DFT (r2SCAN) gives an In atom (with a share of the trapped electrons; neighbours O at 2.13, 2.17 and 2.35 Å; nearest metal Zn at 2.64 Å; 2.64 Å from the defect) at interstitial H (charge -1; as a hydroxyl; nearest metals Zn at 2.2 Å, Zn at 2.3 Å, Zn at 2.4 Å, Zn at 2.4 Å and Zn at 2.5 Å) in a-In-Zn-O (cation ratio In:Zn = 1:5) (remark: a learned potential made the glass; metals trap two of the electrons, and in HSE06 such forms are almost never as stable as charge +1; includes a lasting rearrangement of the glass) a defect-induced increase in the s-electron population of the atom's sphere of 0.24.
DFT (r2SCAN) gives a Ga atom (with a share of the trapped electrons; neighbours O at 1.83 and 1.90 Å; H at 1.65 Å; nearest metal In at 2.86 Å; 1.37 Å from the defect) at an O vacancy with one H 2.3 Å away (charge -1; as H on metal; the missing O was bonded to 2 In and 1 Ga; the metals nearest to the vacant site are Ga at 1.4 Å, In at 1.8 Å, In at 2.2 Å, Ga at 3.3 Å and Zn at 3.5 Å) in amorphous phase of InGaZnO4 (3 K/ps quench) (remark: a learned potential made the glass; metals trap two of the electrons, and in HSE06 such forms are almost never as stable as charge +1) a defect-induced increase in the s-electron population of the atom's sphere of 0.10.
DFT (r2SCAN) gives a Ga atom (with a share of the trapped electrons; neighbours O at 1.89, 1.90 and 1.91 Å; nearest metal Zn at 2.59 Å; 1.6 Å from the defect) at an O vacancy with one H 2.5 Å away (charge -1; as H on metal; the missing O was bonded to 1 Ga and 3 Zn; the metals nearest to the vacant site are Ga at 1.6 Å, Zn at 1.6 Å, Zn at 1.7 Å, Zn at 2.5 Å and Ga at 3.2 Å) in a-Ga-Zn-O (cation ratio Ga:Zn = 1:5) (remark: a learned potential made the glass; metals trap two of the electrons, and in HSE06 such forms are almost never as stable as charge +1) a defect-induced increase in the s-electron population of the atom's sphere of 0.09.
DFT (r2SCAN) gives a Ga atom (with a share of the trapped electrons; neighbours O at 1.82, 1.86, 1.92 and 1.94 Å; nearest metal In at 3.01 Å; 1.99 Å from the defect) at an O vacancy (charge 0; the missing O was bonded to 1 In and 2 Ga; nearest metals Ga at 1.7 Å, Ga at 2.0 Å, In at 2.4 Å, In at 2.9 Å and Ga at 3.7 Å) in a-In-Ga-O (cation ratio In:Ga = 2:1) (remark: a learned potential made the glass; it may ionize in a larger cell) a defect-induced increase in the s-electron population of the atom's sphere of 0.05.
DFT (r2SCAN) gives an In atom (with a share of the trapped electrons; neighbours O at 2.09, 2.13, 2.20 and 2.20 Å; nearest metal In at 2.88 Å; 2.76 Å from the defect) at interstitial H (charge -1; as a hydroxyl; nearest metals In at 2.7 Å, In at 2.8 Å, In at 2.8 Å, In at 3.0 Å and In at 3.0 Å) in amorphous In-Ga-Zn-O (In:Ga:Zn = 10:1:1) (remark: a learned potential made the glass; metals trap two of the electrons, and in HSE06 such forms are almost never as stable as charge +1; includes a lasting rearrangement of the glass) a defect-induced increase in the s-electron population of the atom's sphere of 0.06.
DFT (r2SCAN) predicts that a Ga atom (with a share of the trapped electrons; neighbours O at 1.88, 1.89 and 1.95 Å; nearest metal Ga at 2.41 Å; 2.83 Å from the defect) at interstitial H (charge -1; as a hydroxyl; nearest metals Ga at 2.4 Å, Ga at 2.6 Å, Ga at 2.8 Å, Ga at 2.8 Å and Ga at 2.9 Å) in a-Ga2O3 (remark: a learned potential made the glass; metals trap two of the electrons) has a defect-induced increase in the s-electron population of the atom's sphere of 0.11.
DFT (r2SCAN) predicts that a Ga atom (with a share of the trapped electrons; neighbours O at 1.92, 1.93, 1.97 and 2.11 Å; nearest metal Ga at 2.50 Å; 1.78 Å from the defect) at an O vacancy holding one H (charge -1; as H on metal; the missing O was bonded to 3 Ga; nearest metals Ga at 1.8 Å, Ga at 1.8 Å, Ga at 2.0 Å, Ga at 3.3 Å and Ga at 3.6 Å) in a-In-Ga-O (cation ratio In:Ga = 1:5) (remark: a learned potential made the glass; metals trap two of the electrons, and in HSE06 such forms are almost never as stable as charge +1) has a defect-induced increase in the s-electron population of the atom's sphere of 0.07.
DFT (r2SCAN) gives a Zn atom (with a share of the trapped electrons; neighbours O at 1.98, 2.05 and 2.15 Å; nearest metal Zn at 2.45 Å; 4.13 Å from the defect) at interstitial H (charge -1; as a hydroxyl; nearest metals Zn at 2.3 Å, Ga at 2.4 Å, Ga at 2.5 Å, Zn at 2.6 Å and Ga at 3.3 Å) in a-Ga-Zn-O (cation ratio Ga:Zn = 2:1) (remark: a learned potential made the glass; it may ionize in a larger cell; metals trap two of the electrons) a defect-induced increase in the s-electron population of the atom's sphere of 0.12.
DFT (r2SCAN) gives a Ga atom (with a share of the trapped electrons; neighbours O at 1.89, 1.95 and 1.95 Å; nearest metal Ga at 2.59 Å; 1.56 Å from the defect) at an O vacancy (charge 0; the missing O was bonded to 2 Ga and 1 Zn; nearest metals Ga at 1.5 Å, Ga at 1.6 Å, Zn at 2.2 Å, Zn at 3.6 Å and Zn at 3.6 Å) in amorphous In-Ga-Zn-O (In:Ga:Zn = 1:4:1) (remark: a learned potential made the glass) a defect-induced increase in the s-electron population of the atom's sphere of 0.09.
DFT (r2SCAN) predicts that an In atom (with a share of the trapped electrons; neighbours O at 2.15, 2.17, 2.35 and 2.47 Å; nearest metal Zn at 2.82 Å; 6.72 Å from the defect) at interstitial H (charge -1; as a hydroxyl; nearest metals Zn at 2.5 Å, In at 2.5 Å, Zn at 2.5 Å, In at 2.9 Å and Zn at 3.1 Å) in a-In-Zn-O (cation ratio In:Zn = 2:1) (remark: a learned potential made the glass; it may ionize in a larger cell; metals trap two of the electrons, and in HSE06 such forms are almost never as stable as charge +1) has a defect-induced increase in the s-electron population of the atom's sphere of 0.19.
DFT (r2SCAN) gives an In atom (with a share of the trapped electrons; neighbours O at 2.13, 2.18, 2.36, 2.38 and 2.58 Å; nearest metal In at 2.84 Å; 1.78 Å from the defect) at an O vacancy holding one H (charge -1; as H on metal; the missing O was bonded to 2 In and 1 Ga; nearest metals In at 1.8 Å, In at 1.8 Å, Ga at 2.1 Å, In at 3.1 Å and Ga at 3.2 Å) in amorphous In-Ga-Zn-O (In:Ga:Zn = 4:2:3) (remark: a learned potential made the glass; it may ionize in a larger cell; metals trap two of the electrons, and in HSE06 such forms are almost never as stable as charge +1) a defect-induced increase in the s-electron population of the atom's sphere of 0.13.
DFT (r2SCAN) gives a Ga atom (with a share of the trapped electrons; neighbours O at 1.88, 1.90 and 1.91 Å; nearest metal Ga at 2.41 Å; 4.21 Å from the defect) at interstitial H (charge -1; as a hydroxyl; nearest metals Zn at 2.2 Å, Zn at 2.5 Å, Ga at 2.7 Å, Ga at 2.8 Å and Ga at 3.0 Å) in amorphous Ga-Zn oxide (Ga:Zn = 1:1) (remark: a learned potential made the glass; metals trap two of the electrons) a defect-induced increase in the s-electron population of the atom's sphere of 0.10.
DFT (r2SCAN) gives a Ga atom (with a share of the trapped electrons; neighbours O at 1.90, 1.98 and 2.07 Å; nearest metal Zn at 2.58 Å; 1.57 Å from the defect) at an O vacancy holding one H (charge -1; as H on metal; the missing O was bonded to 1 In, 1 Ga and 1 Zn; nearest metals Ga at 1.6 Å, Zn at 1.7 Å, In at 2.5 Å, Zn at 3.2 Å and Ga at 3.2 Å) in amorphous In-Ga-Zn-O (In:Ga:Zn = 1:2:1) (remark: a learned potential made the glass; metals trap two of the electrons, and in HSE06 such forms are almost never as stable as charge +1) a defect-induced increase in the s-electron population of the atom's sphere of 0.16.
DFT (r2SCAN) predicts that an In atom (with a share of the trapped electrons; neighbours O at 2.13, 2.18, 2.22, 2.25 and 2.62 Å; nearest metal Zn at 2.74 Å; 1.96 Å from the defect) at an O vacancy (charge 0; the missing O was bonded to 3 In and 1 Zn; nearest metals Zn at 1.6 Å, In at 2.0 Å, In at 2.0 Å, In at 2.9 Å and In at 3.1 Å) in a-In-Zn-O (cation ratio In:Zn = 1:1) (remark: a learned potential made the glass) has a defect-induced increase in the s-electron population of the atom's sphere of 0.07.
DFT (r2SCAN) predicts that an In atom (with a share of the trapped electrons; neighbours O at 2.14, 2.14, 2.23, 2.56 and 2.62 Å; nearest metal In at 3.05 Å; 1.74 Å from the defect) at an O vacancy with one H 2.0 Å away (charge -1; as H on metal; the missing O was bonded to 3 In; the metals nearest to the vacant site are In at 1.7 Å, In at 1.7 Å, In at 2.2 Å, Ga at 3.6 Å and Ga at 3.6 Å) in amorphous In-Ga-Zn oxide (In:Ga:Zn = 3:1:2) (remark: a learned potential made the glass; metals trap two of the electrons, and in HSE06 such forms are almost never as stable as charge +1) has a defect-induced increase in the s-electron population of the atom's sphere of 0.11.
DFT (r2SCAN) gives a Ga atom (with a share of the trapped electrons; neighbours O at 1.86, 1.88 and 1.90 Å; nearest metal In at 2.50 Å; 2.56 Å from the defect) at interstitial H (charge -1; as a hydroxyl; nearest metals Ga at 2.3 Å, Ga at 2.4 Å, Ga at 2.6 Å, Ga at 3.0 Å and In at 3.3 Å) in a-In-Ga-O (cation ratio In:Ga = 1:2) (remark: a learned potential made the glass; metals trap two of the electrons, and in HSE06 such forms are almost never as stable as charge +1) a defect-induced increase in the s-electron population of the atom's sphere of 0.12.